| Crystal | Space group | Case | Theory | Strain perpendicular to the (110) plane [%] |
|---|---|---|---|---|
| Mo₅RuAl₂ | P4̄m2 | (110) plane strained biaxially by -0.8% | DFT-PBEsol | 0.648 |
| NaLaTa2O6 | P4/mmm | +1% biaxial strain in the (110) plane | DFT-PBEsol | -1.008 |
| Ba₂ZrTiO₆ | P4mm | (110) plane strained biaxially by +1.5% | DFT-PBE | -0.923 |
| ZrTiN2 | P4/mmm | +1% biaxial strain in the (110) plane | DFT-PBEsol | -0.366 |
| tetragonal perovskite PbTiO₃ | - | (110) plane strained biaxially by +2% | DFT-PBE | -0.734 |
| K2TaNbO6 | P4/mmm | -0.5% biaxial strain in the (110) plane | DFT-PBEsol | 0.338 |
| ordered In₀.₅Al₀.₅Sb | P4̄m2 | (110) plane strained biaxially by -1% | DFT-PBEsol | 1.031 |
| Li₂Fe₂PAs | P4mm | (110) plane strained biaxially by +2% | DFT-PBEsol | -0.621 |
| ordered GaAs₀.₂Sb₀.₈ | I4̄m2 | (110) plane strained biaxially by -1% | DFT-PBE | 0.868 |
| ordered HgBr₀.₅I₀.₅ | I4mm | (110) plane strained biaxially by +3% | DFT-PBEsol | -1.472 |
| YTaAg₃Ga₃ | P4̄m2 | (110) plane strained biaxially by +1% | DFT-r2SCAN | -0.932 |
| ordered Sn₀.₅Ge₀.₅ | I4̄m2 | (110) plane strained biaxially by -1% | DFT-PBE | 0.559 |
| CaLaSn₆ | P4/mmm | (110) plane strained biaxially by +1% | DFT-PBEsol | -0.601 |
| LiBeAs | P4/nmm | (110) plane strained biaxially by +2.25% | DFT-PBE | -2.144 |
| Sc₃InAlN₅ | I4mm | (110) plane strained biaxially by +3% | DFT-PBEsol | -1.781 |
| HfZr₂Ti₂N₅ | I4/mmm | (110) plane strained biaxially by +1.2% | DFT-PBE | -0.485 |
| In₄SbAs₂P | P4̄2m | (110) plane strained biaxially by -2% | DFT-PBEsol | 1.605 |
| Lu₂ScInN₄ | I4̄m2 | (110) plane strained biaxially by -2.25% | DFT-PBEsol | 1.380 |
| t-ZrO₂ | - | (110) plane strained biaxially by -1.5% | DFT-PBE | 0.611 |
| ordered Sn₀.₅Si₀.₅C | P4̄m2 | (110) plane strained biaxially by +1.5% | DFT-PBEsol | -1.264 |
| FeCo₂Pd | P4mm | (110) plane strained biaxially by +1.2% | DFT-PBE | -1.516 |
| KTi₂CP | P4mm | (110) plane strained biaxially by -1.5% | DFT-PBEsol | 0.554 |
| ordered ZnS₀.₅Te₀.₅ | P4̄m2 | (110) plane strained biaxially by -2.25% | DFT-PBE | 2.417 |
| MnFe3 | P4/mmm | +1% biaxial strain in the (110) plane | DFT-PBE | -1.210 |
| ordered PbS₀.₅Se₀.₅ | P4/mmm | (110) plane strained biaxially by +1.2% | DFT (LDA) | -0.199 |
| Cd2SO | P4/mmm | +1% biaxial strain in the (110) plane | DFT-r2SCAN | -0.885 |